1. As substituting for Si at the coincidence interface of C54 TiSi2(001) with bcc Ta(110), one solute atom per 1.18 nm², matched at 6:15 surface cells, rotated by 10.7°, Ta strained by 1.6% and 0.2%, with a the shortest axis and c the longest: r2SCAN (remark: not checked against measurements; an idealized interface, with no sites tried inside the Ta; the conductor would break within itself first) E_seg,FS (substitutional site in bulk TiSi2, solute on the TiSi2 fracture surface, negative if favourable) -1.03 eV
2. S substituting for Ti at the coincidence interface of C54 TiSi2(001) with Ti-terminated TiN(111), 1 solute per 1.38 nm², 7:19 surface-cell coincidence, twist 4.2°, TiN strain -3.1% and -3.6%, axes set so that a < b < c: r2SCAN (remark: not checked against measurements; an idealized interface, with no sites tried inside the TiN; may not be fully relaxed; the host has moments that may be an artifact; the interface was relaxed in a higher electronic state; the conductor would break within itself first) E_seg at the TiN fracture surface vs. a bulk TiSi2 substitutional site (negative = bound) -6.53 eV
3. Cl replacing Si at the coherent interface between C54-TiSi2(001) and O-terminated α-quartz SiO2(0001), 1 solute per 0.59 nm², 1:1 surface-cell coincidence, twist 0.1°, SiO2 strain -2.9% and -3.4%, axes set so that a < b < c: r2SCAN (remark: not checked against measurements; an idealized interface, with no sites tried inside the SiO2; the fracture surfaces are metastable; the host has moments that may be an artifact; the conductor would break within itself first; the bare oxygen-rich face may have a lower form) E_seg,FS (substitutional site in bulk TiSi2, solute on the TiSi2 fracture surface, negative if favourable) -3.92 eV
4. Al substituting for Si at the coincidence interface of C54 TiSi2(001) with Ru(0001), one solute atom every 0.79 nm², ruthenium strained 2% and 1.4% to fit a 1:3 ratio of surface cells at 29.9° rotation, in the setting with a shortest and c longest: r2SCAN (remark: not checked against measurements; an idealized interface, with no sites tried inside the Ru; the conductor would break within itself first) free-surface segregation energy from a substitutional site in bulk TiSi2 (negative if bound) (solute on the Ru fracture surface) -0.48 eV
5. Si substituting for Ti at the coincidence interface of C54 TiSi2(001) with Si-terminated 3C-SiC(111), interfacial area of 0.59 nm² per antisite, 3:7 surface-cell matching, rotated 10.7°, strains of 1.6% and 1% applied to SiC, a the shortest and c the longest lattice axis: r2SCAN (remark: not checked against measurements; an idealized interface, with no sites tried inside the SiC) surface segregation energy E_seg^surf relative to the antisite in bulk TiSi2, antisite on the TiSi2 fracture surface (negative if bound) -3.27 eV